[r²SCAN+D3(BJ)] rhombohedral Ag2SnCl6 (space group R-3), -3% biaxial strain in the (0001) plane, other dimensions held (remark: doubtful): longest distance from Cl to its first shell of neighbours = 2.976 Å
[HSE06+D3] orthorhombic C2Cl4N3P (space group Cmcm): longest distance from Cl to its first shell of neighbours = 1.962 Å
[r²SCAN+D3(BJ)] monoclinic auric chloride (space group P21/c), at 0.5 GPa: longest distance from Cl to its first shell of neighbours = 2.352 Å, change in volume = -3.573 %
[HSE06+D3] triclinic C6Al2Cl10N2S4 (space group P-1), at 1 GPa: longest distance from Cl to its first shell of neighbours = 2.167 Å, change in volume = -8.325 %
[r²SCAN] orthorhombic Ce2O2Cl5 (space group Cmmm), -2.25% biaxial strain in the (010) plane: longest distance from Cl to its first shell of neighbours = 3.494 Å, strain normal to the (010) plane = 1.042 %
[HSE06+D3] orthorhombic GaSCl (space group Amm2), +0.75% biaxial strain in the (001) plane: longest distance from Cl to its first shell of neighbours = 2.123 Å, strain normal to the (001) plane = -0.141 %
[r²SCAN+D3(BJ)] triclinic C16H11ClO (space group P1), +0.5% biaxial strain in the (001) plane: longest distance from Cl to its first shell of neighbours = 1.735 Å, strain normal to the (001) plane = -0.445 %
[HSE06+D3] C4Cl4S3 (space group P-1), -1.5% biaxial strain in the (001) plane: longest distance from Cl to its first shell of neighbours = 2.033 Å, strain normal to the (001) plane = 0.749 %